We ran HSE06 on In₄Bi₃P (P4̄3m, #215) (remark: doubtful: it includes the strain energy of another functional's geometry) and found that its alloy formation enthalpy from the F4̄3m parent compounds InP and InBi is 55.86 meV atom⁻¹.
When In₂BiP (P4̄m2, #115) is calculated with SCAN0 (remark: doubtful: it includes the strain energy of another functional's geometry), the alloy formation enthalpy from the F4̄3m parent compounds InP and InBi is 93.57 meV atom⁻¹.
When In₄BiP₃ (P4̄3m, #215) is calculated with HSE06 (remark: doubtful: it includes the strain energy of another functional's geometry), the alloy formation enthalpy from the F4̄3m parent compounds InP and InBi is 74.95 meV atom⁻¹.